compound, case, theory, remark, result
amorphous InGaZn4O7 with an amorphous Al2O3 overlayer, "Sn on Zn's site with added H (charge +3; 3.3 Å into the amorphous InGaZn4O7 from the interface; nearest its centre are O at 1.8 Å, Zn at 2.0 Å and O at 2.0 Å) in a stack", PBEsol on HSE06 geometries, atoms' shifts narrowly missed their lab check; one small model of the interface, "defect-induced Zn 2p core-level binding energy shift (initial-state approximation, single atom at 4.0 Å from the defect centre, lower-valued of 2 groups there) 0.66 eV; defect-induced chemical shift of the zinc 2p binding energy (initial state, one atom, higher-valued of 2 environments at 4.0 Å from the defect centre) 0.75 eV; O 1s ΔBE due to the defect (initial state, single atom, r = 4.1 Å from the defect centre) 1.23 eV; O 1s ΔBE due to the defect (initial state, single atom, r = 4.5 Å from the defect centre) 0.43 eV; O 1s ΔBE due to the defect (initial state, single atom, r = 4.6 Å from the defect centre) 0.43 eV"
amorphous InGaZnO4 with an amorphous SiO2 overlayer, "O vacancy with added 2 H (charge +4; 0.8 Å into the amorphous SiO2 from the interface; nearest its centre are H at 1.4 Å, H at 1.6 Å and O at 1.8 Å) in a stack", PBEsol on HSE06 geometries, atoms' shifts narrowly missed their lab check; one small model of the interface; includes a wider rearrangement of the stack; the passivant doesn't stay bonded at the defect, "Zn 2p ΔBE due to the defect (initial state, single atom, r = 4.3 Å from the defect centre) 1.12 eV"
amorphous InGaZnO4 with an amorphous Al2O3 overlayer, "O vacancy with added 2 F (charge 0; 0.5 Å into the amorphous Al2O3 from the interface; nearest its centre are F at 0.9 Å, F at 1.4 Å and Al at 1.6 Å) in a stack", PBEsol on HSE06 geometries, atoms' shifts narrowly missed their lab check; one small model of the interface; includes a wider rearrangement of the stack; atoms move off their sites, "Zn 2p ΔBE due to the defect (initial state, single atom, r = 3.5 Å from the defect centre) 0.95 eV; O 1s ΔBE due to the defect (initial state, single atom, r = 3.9 Å from the defect centre) 0.60 eV"
amorphous InGa3Zn2O8 with an amorphous Al2O3 overlayer, "W on Ga's site with added H (charge +4; 2.8 Å into the amorphous InGa3Zn2O8 from the interface; nearest its centre are H at 1.7 Å, W at 1.7 Å and O at 1.9 Å) in a stack", PBEsol on HSE06 geometries, atoms' shifts narrowly missed their lab check; one small model of the interface; includes a wider rearrangement of the stack; a lower structure may be missing, "Zn 2p ΔBE due to the defect (initial state, single atom, r = 4.1 Å from the defect centre) 0.52 eV; O 1s ΔBE due to the defect (initial state, single atom, r = 4.5 Å from the defect centre) 0.30 eV; O 1s ΔBE due to the defect (initial state, single atom, r = 4.6 Å from the defect centre) 0.58 eV; Zn 2p ΔBE due to the defect (initial state, single atom, r = 4.6 Å from the defect centre) 0.62 eV"